| Crystal | Symmetry | System | Functional | Remark | Result |
|---|---|---|---|---|---|
| a-InGaZnO (In:Ga:Zn = 2:1:3) | - | O atom (bonded to 3 In and 1 Zn; 3.86 Å from the defect) at interstitial H (charge -1; as H on metal; nearest metals Zn at 1.9 Å, In at 1.9 Å, Zn at 2.1 Å, Zn at 2.2 Å and In at 3.4 Å) | DFT (r2SCAN) | such values missed their lab check; a learned potential made the glass; usually not the lowest form at this charge; includes a lasting rearrangement of the glass | NQCC C_Q for ¹⁷O 2.64 MHz; asymmetry parameter η of the electric field gradient tensor 0.32 |
| SWSe/SeWS bilayer of Janus WSSe in the AbA BcB configuration | - | under 4 GPa of vertical compressive stress, atomic planes lettered upward, capitals mark anions | rev-vdW-DF2 | not checked against measurements | vacuum-aligned VBM (upper-side vacuum) -5.750 eV; conduction-band minimum (CBM) measured from the upper-surface vacuum level -4.496 eV |
| SiH₃N(CH₃)₂* → SiH₂N(CH₃)₂* + H* on Ru/Si-terminated RuSi(110) (CsCl-type) with 12.3 F per nm² already adsorbed | - | 0.97 nm² surface supercell | RPBE//rev-vdW-DF2 | the layer has a lower arrangement that the search missed; the surface itself rearranges; counts from the reactant's rearranged layer; may include a further rebuilding of the surface; any barrier to entering the layer is left out | saddle-point energy with respect to the gaseous reactant 0.43 eV |
| layered hexagonal phase of AlN containing strontium at 12.5% and germanium at 12.5% of the cation sites, constrained to stay flat | - | stress-free, Al₃₆Sr₆Ge₆N₄₈ SQS supercell, one configuration | r2SCAN+rVV10 | - | mean atomic charge of Al from Bader analysis 2.50 e; mean atomic charge of Ge from Bader analysis 2.06 e; mean atomic charge of Sr from Bader analysis 1.38 e; mean atomic charge of N from Bader analysis -2.31 e |
| SiH₄* → SiH₃* + H* on NbSi₂(10-12), Si-terminated, 7.8 CH₃ nm⁻² precoverage | - | 1.53 nm² surface supercell | RPBE//rev-vdW-DF2 | not checked against measurements; the surface itself rearranges; the layer rearranges into a higher form than its reference, and a lower one may exist; may include a further rebuilding of the surface | reaction energy relative to isolated adsorbed species, without coadsorbate interactions -0.74 eV |
| intergranular diffusion of Y along the Σ5 (210)[001] symmetrical tilt boundary in fcc Rh | - | - | DFT (r2SCAN) | this method missed its lab check; may depend on the cell's width | Y_Rh–V_Rh pair migration barrier along [1-20] 3.67 eV; migration energy of the Y interstitial or interstitialcy along [001] 2.30 eV |
| reaction Cu(P(CH3)3)(Cp)* → Cu(Cp)* + P(CH3)3* on Cu(111) | - | - | harmonic transition-state theory on r2SCAN+rVV10//rev-vdW-DF2 | the same calculation in rev-vdW-DF2 missed its lab check on barriers | log10(k_f/s⁻¹) at 200 °C 7.0; log10(k_f/s⁻¹) at 300 °C 7.9; log10(k_f/s⁻¹) at 400 °C 8.4; log10 of the reverse rate constant in s⁻¹ at 300 °C, per site at unit coverages 5.9; base-10 logarithm of the reactive sticking coefficient at 300 °C 0.0 |
| bilayer of GaSe-type Ga2SeTe (Te-Ga-Ga-Se from the bottom) on SnSe2 in AbC BaaB stacking | - | bottom-up stacking notation, uppercase anions, strained into a commensurate 1×1 cell | DFT-LDA | not checked against measurements; rough, as the gap is nearly or fully closed | energy relative to AbC AccA stacking 22.83 meV per unit cell; distance from the top atomic plane of the lower layer to the bottom atomic plane of the upper layer 3.090 angstrom; electrostatic potential difference (vacuum above minus vacuum below) 112.0 mV; interlayer shear mode of rigid layers 14.6 1/cm; interlayer breathing mode frequency in the rigid-layer approximation 25.1 1/cm |
| molybdenum disilicide | I4/mmm | Zr(Mo) defect, element-rich limits at μ_i = μ_i(pure element) or where a vacancy formation energy reaches zero, other compounds neglected | PBEsol on r2SCAN geometries | not checked against measurements; may not be converged with the cell's size | heat of solution of bulk zirconium at the Mo-rich limit 1.05 eV; heat of solution of bulk zirconium at the Si-rich limit -0.75 eV |
| aqueous [V(C6H5O7)(H2O)3] | - | octahedral, triplet, ligand bound by 1 alcohol O and 2 carboxyl O, protonated at carboxyl O; ligand, in any protonation state: citrate | ωB97M-V/SMD//B3LYP-D4 with 12 explicit outer waters | - | total outer-water charge (IAO) 0.12 e |
| aqueous oxidation of the Ge-Ge bond of Ge(OGeH3)2(GeH3)-GeH3 (a cluster model of germanium under its native oxide) by H2O2 | - | 1 M etchant, +3 explicit H2O, multi-step oxidation | LC-ωPBE-D3(BJ)/SMD//B3LYP-D4 | this method missed its lab check; in ωB97M-V/SMD it lies below a neighboring minimum, so is no barrier from that side | Gibbs energy change at 25 °C on going from the separated reactants to transition state 1 (Ge-O formation accompanied by 2 H transfers) 85.1 kJ/mol |
| Cl-covered Ge(001)-2×1 | - | reaction GeCl2(g) + Cl* → GeCl3* (insertion in a surface bond) at a surface Sn atom next to Ge, surface cell area 2.56 nm² | RPBE//r2SCAN+rVV10 | not checked against measurements | activation barrier from the adsorbed state 0.24 eV; transition state energy with respect to the isolated reactants 0.77 eV; reverse barrier height E_b,rev 0.42 eV; overall kinetic barrier (largest cumulative energy climb between any state and a later one) 0.77 eV |
| titanium trialuminide | I4/mmm | Cr(Al) defect, lowest-energy inequivalent site, rich limits bounded by the elemental phases or spontaneous vacancy formation, competing compounds not considered | optB86b-vdW on r2SCAN geometries | not checked against measurements | heat of solution of bulk chromium at the Ti-rich limit 1.01 eV; heat of solution of bulk chromium at the Al-rich limit 1.55 eV |
| gaseous Se(NHMe)(NEtMe) | - | name: (ethylmethylamido)(methylamido)selenium | ωB97X-D3(BJ) | - | ZPVE 4.530 eV |
| the aqueous half-reaction [GeCl3(OH)2]⁻ + 2 H⁺ + 2 e⁻ ⇌ [GeCl3]⁻ + 2 H2O | - | - | PBE0-D3(BJ)/SMD//B3LYP-D4 with 12 explicit outer waters | the method's mean absolute error on like measurements is 0.19 V | standard reduction potential E° versus the standard hydrogen electrode 0.06 V |
| a-InGaZnO (In:Ga:Zn = 5:1:6) | - | O atom (bonded to 1 In and 3 Zn; 3.45 Å from the defect) at an O vacancy holding one H (charge +1; as H on metal; the missing O was bonded to 3 In; nearest metals In at 2.1 Å, In at 2.3 Å, In at 2.5 Å, Zn at 3.4 Å and In at 3.5 Å) | DFT (r2SCAN) | not checked against measurements; a learned potential made the glass; without the cell's charged background, about 0.2 eV higher per unit of positive charge; with the core hole its sign may differ | initial-state O 1s binding energy relative to the average for oxygen in the defect-free film 0.34 eV; initial-state chemical shift of the O 1s XPS binding energy from the same atom's defect-free value 0.15 eV |